Computed values

compound	space group	case	theory	remark	energy of substitution [eV]
ordered Cd₀.₂₅Hg₀.₃₇₅Zn₀.₃₇₅Te	P4̄	Sb replacing Zn (site 2 of 2), substituted fraction x = 1/6	DFT (PBEsol)	doubtful	1.97
ZnAl₂Se₄	I4₁/amd	P replacing Se, substituted fraction x = 1/32	DFT (PBEsol)	-	2.00
Sc₃SiC	Pm3̄m	Sn replacing Si, substituted fraction x = 1/8	r2SCAN+rVV10	-	-0.63
AgIn	P6/mmm	Li substituting for Ag, 1 in 18	r2SCAN+SOC	doubtful: it includes the strain energy of another functional's geometry	-0.59